Q: What does DFT-r2SCAN give for a (0001)-oriented surface of H8 N4 Th5 (R-3m, no. 166)?
A: The specific surface energy is 0.48 J m⁻².

Q: What does DFT-r2SCAN give for a (01-18)-oriented surface of As3 Cu2 Sc1 Zr1 (R3m, no. 160)?
A: The specific surface energy is 0.72 J m⁻².

Q: What does DFT-r2SCAN give for a (101)-oriented surface of Be20 Po1 S19 (I-4, no. 82) (remark: may be polar)?
A: The specific surface energy is 0.97 J m⁻².

Task: estimate the DFT-r2SCAN result for a (110)-oriented surface of Mn1 Nd1 O6 Ti2 (P42/nmc, no. 137).
Answer: specific surface energy 1.38 J m⁻²

Task: estimate the DFT-r2SCAN result for a (001)-oriented surface of Ba1 Ca1 Pd4 Si4 (P4/mmm, no. 123) (another cut).
Answer: specific surface energy 0.91 J m⁻²

Q: What does r2SCAN+rVV10 give for a (10-10)-oriented surface of Ag2 Ge1 Ra1 S4 (P3121, no. 152)?
A: The specific surface energy is 0.57 J m⁻².

Q: What does DFT-r2SCAN give for a (010)-oriented surface of Ce1 La1 N3 (Cmcm, no. 63)?
A: The specific surface energy is 0.91 J m⁻².

Task: estimate the DFT-r2SCAN result for the (10-12) surface of Cr2WO6 (P-31m).
Answer: specific surface energy 1.77 J m⁻²

Q: What does DFT-r2SCAN give for the (110) surface of ThRu2Si2 (Fddd)?
A: The specific surface energy is 1.67 J m⁻².

Q: What does r2SCAN+rVV10 give for a (001)-oriented surface of Ag2 Ba1 S4 Si1 (I-42m, no. 121) (remark: may be polar)?
A: The specific surface energy is 0.90 J m⁻².

Q: What does DFT-r2SCAN give for a (11-1)-oriented surface of monoclinic cobalt diantimonide (no spin)?
A: The specific surface energy is 1.06 J m⁻².

Task: estimate the DFT-r2SCAN result for a (21-31)-oriented surface of Ca1 O12 W6 (R-3, no. 148) (remark: perhaps lowered by a distortion).
Answer: specific surface energy 1.41 J m⁻²

Q: What does DFT-r2SCAN give for a (120)-oriented surface of cadmium orthosilicate (Pnma, no. 62)?
A: The specific surface energy is 1.07 J m⁻².

Q: What does DFT-r2SCAN give for a (100)-oriented surface of Ba1 Bi2 S4 (Pnma, no. 62)?
A: The specific surface energy is 0.41 J m⁻².

Q: What does DFT-r2SCAN give for a (001)-oriented surface of Al1 Nd2 Ni2 (Immm, no. 71) (no spin)?
A: The specific surface energy is 1.03 J m⁻².

Q: What does DFT-r2SCAN give for a (01-12)-oriented surface of Al1 Co1 O3 (R-3, no. 148) (no spin)?
A: The specific surface energy is 1.86 J m⁻².